Computed values

* gas-phase DEA reaction Ru(O)H + e⁻ → RuO⁻ + H: B2GP-PLYP-D3(BJ)//ωB97X-D3(BJ) (remark: not checked against measurements; spin-contaminated) minimum energy thermochemically required for the reaction at 0 K 1.51 eV
* amorphous MoO3 with 4.1 OH per nm² (a model of molybdenum's native oxide), reaction O-H* + HfI4 → O-HfI3* + HI, 1.46 nm² cell, gas at 10 Pa: transition-state theory on HSE06-D3(BJ)//r2SCAN+rVV10 (remark: r2SCAN+rVV10 missed its lab check on sticking probabilities; includes a rearrangement of the surface; one patch of a glass that a learned potential made) Arrhenius activation energy of the surface reaction starting from the adsorbed state at 250 °C 0.38 eV, log10 of the first-order rate constant for reaction of the adsorbed species, in s⁻¹, at 250 °C 9.9
* a free-standing (101) film of 8 cation layers cut from polar orthorhombic (Pca21) HfO2, polar axis c, with 1 NH3 taken up on each face per 36 Å² cell: r2SCAN+rVV10 (remark: not checked against measurements; includes the effect of the field from its faces' net charge; it may have no barrier to the lower form; only metastable) surface excess stress per side of the slab, parallel to the 5.01 Å cell axis (negative if compressive) -3.02 N/m, excess in-plane normal force per unit width per face perpendicular to the 5.01 Å cell edge (positive in tension) 1.52 N/m, absolute excess shear stress per surface along the 5.01 Å lattice vector 0.63 N/m
* one iridium atom on free-standing monolayer 1H-MoS2 with a vacancy of one molybdenum and three of its sulfur neighbours (cut from the upper face): r2SCAN+rVV10 (remark: this method missed its lab check; the top is a crossing of two electronic states) energy of the transition state for crossing the sheet, with the free atom as zero -7.97 eV, E_TS for penetration vs. bulk Ir -0.39 eV, ΔE_TS for passing through the sheet (ref. adatom on pristine sheet) -4.78 eV
* reaction Ta(N(CH3)2)3(NH3)* → Ta(N(CH3)2)3(NH2)* + H* on N-terminated ε-TaN(10-11): rev-vdW-DF2 (remark: this method puts whole depositions too far uphill) ΔE_r (each adsorbed species calculated separately) -1.70 eV
* HF2⁻-mediated cleavage of the Si-O bond of SiH3-OH in water, explicit solvation by 3 further H2O, 1 mol dm⁻³ etchant, by an associative mechanism: LC-ωPBE-D3(BJ)/SMD//B3LYP-D4 (remark: this method missed its lab check; the change with temperature is unreliable) per-bond log10 TST rate (rate in s⁻¹) for 1 M etchant at T = 80 °C 2.3
* diamond cubic Si [Fd-3m], Mg on Si's site, charge 0, spin 1, about C3v symmetry, nucleus: Si with 4 Si at 2.32 to 2.36 Å, 2.32 Å from the atom with the most spin, mean of 3 alike: DD-PBE0 on HSE06 geometries Voronoi atomic spin population ρ 0.014 electrons
* atomic O adsorbed on amorphous Al2O3 with 7.2 F per nm², coverage of 0.90 nm⁻²: RPBE-D3//r2SCAN+rVV10 (remark: not checked against measurements; one small patch, and a learned potential made the glass; the surface is metastable, as it has a lower form; a bond of the surface opens) electronic adsorption energy ΔE_ads, exothermic negative -2.07 eV, adsorption energy per half O2 molecule consumed, free O2 as reference 0.82 eV
* gaseous GeF2(OH), name: difluoro(hydroxo)germanium: ωB97M-V//ωB97X-D3(BJ) (remark: not checked against measurements) vertical IP 10.54 eV, first adiabatic ionization energy 9.23 eV, electron affinity (vertical) 2.45 eV, adiabatic electron affinity (EA_a) 3.38 eV, anion VDE 4.11 eV
* Al3Ta [I4/mmm], antisite disorder, D022 structure, long-range order parameter 0.00, where 1 is ordered and 0 random: GGA-PBEsol (remark: a cell changed shape, which a film might not allow) density 6.68 g/cc, relative volume difference from the pristine crystal with the same number of sites (uncertain by 0.5 percentage points or more) 4.3 %
* the reaction cyclo[CH2CHCHCHCHCH]* → C6H6* + H* on Ru/Si-terminated CsCl-type RuSi(110): rev-vdW-DF2 TS C···H distance (bond cleavage) 1.46 angstrom, TS imaginary mode frequency with a frozen slab (absolute value) 1041 cm^-1, q_ads(TS), net Bader charge -0.23 e, E_ZPE(TS) − E_ZPE(IS) -0.19 eV
* gaseous AuCl3⁺, rearranged, cation of: gold trichloride: ωB97M-V//ωB97X-D3(BJ) spin multiplicity of the ground state 2
* gas-phase dissociative electron attachment e⁻ + Zn(dmae)2 → Zn(dmae)⁻ (rearranged) + dmae, dmae: 2-dimethylaminoethoxo: PBE0-D3(BJ)//ωB97X-D3(BJ) (remark: not checked against measurements) minimum energy thermochemically required for the reaction at 0 K 2.79 eV
* Al(acac)Cl adsorbed on Al-terminated θ-CuAl2(001), acac: acetylacetonate: rev-vdW-DF2 (remark: the surface itself rearranges) r(Al–Cl) within the adsorbate 2.13 angstrom
* the gas-phase dissociative electron attachment e⁻ + RuCp(dmpd) → RuCp⁻ + dmpd, dmpd: 2,4-dimethylpentadienyl: B2GP-PLYP-D3(BJ)//ωB97X-D3(BJ) (remark: not checked against measurements; the double hybrid and the other functionals disagree; a ground state's spin is unsure; spin-contaminated) minimum energy thermochemically required for the reaction at 0 K 5.28 eV
* Co(CO)(NO)* → Co(NO)* + CO* on Al/Co-terminated CoAl(110): rev-vdW-DF2 (remark: this method missed its lab check) activation energy from the adsorbed reactant 0.35 eV